crystal & symmetry & case & theory & remark & result \\
\hline
YScAg4 & Cmmm & (100) surface, 5.1 Å film & hybrid DFT (HSE06) & - & electronic density of states near the Fermi level (within about 0.2 eV) 0.624 states/eV per atom \\
Sn4TeSe3 & Pm-3m & - & DFT (PBEsol) & doubtful: differences from other cells or methods may come from unequal k-meshes, smearings or other settings & frequency of the highest optical mode at Γ in the computed cell 115.8 cm⁻¹ \\
Rb₂LiInF₆ & Fm3̄m, cubic & substitutional Ca impurity at the Rb site (Ca_Rb), sublattice concentration 1/8 & DFT (r2SCAN) & doubtful: differences from other cells or methods may come from unequal k-meshes, smearings or other settings & largest atomic spin magnetic moment 0.202 Bohr magnetons \\
InAsO₄ & I4₁/amd, tetragonal & - & WC & - & effective mass of electrons 0.22 mₑ \\